Crystal	Symmetry	Theory	Result
NaMnO₄	P2₁/c	DFT-r2SCAN	⟨q_Bader⟩(Na) 0.91 e; ⟨q_Bader⟩(Mn) 2.10 e; ⟨q_Bader⟩(O) -0.75 e
Ca2Ga3Sn	Cm	DFT-r2SCAN	Ca-3d N(E_F) per eV per Ca atom 0.35; Ga-4s N(E_F) per eV per Ga atom 0.072; Ga-4p N(E_F) per eV per Ga atom 0.26; Sn-5s N(E_F) per eV per Sn atom 0.049; Sn-5p N(E_F) per eV per Sn atom 0.29
Li3Cu2W4O16	P1	DFT-r2SCAN	⟨q_Bader⟩(Li) 0.91 e; ⟨q_Bader⟩(Cu) 1.38 e; ⟨q_Bader⟩(W) 3.09 e; ⟨q_Bader⟩(O) -1.12 e
Sr₄CaYCu₄Co₂O₁₄	C2/m	r2SCAN+U	principal EFG component V_zz at the Cu site -8.25 ×10²¹ V/m²; EFG asymmetry (Cu) 0.11; magnitude of the Cu quadrupole coupling constant 43.9 MHz; frequency of the uppermost Cu NQR line 22.0 MHz; principal EFG component V_zz at the Co site 5.30 ×10²¹ V/m²; EFG asymmetry (Co) 0.74
KCrH₂F₆	C2/c	r2SCAN+U	hole eff. mass (c direction) 6.5 m_e
HfZn2In	P4/mmm	DFT-r2SCAN	first-neighbor distance r(Hf–Zn) 2.91 Å; first-neighbor distance r(Zn–In) 2.91 Å
tau-Sc₂Ni₂₁B₆	-	DFT-r2SCAN	real part ε_1 of the complex permittivity for 633 nm light -3.0; Im(ε) at 633 nm 18
CsICl3	I4/mmm	r2SCAN shifted to the HSE06 gap with spin–orbit coupling	index of refraction at 589 nm for light polarized perpendicular to the c-axis 3.74; refractive index along the c axis at 589 nm 2.17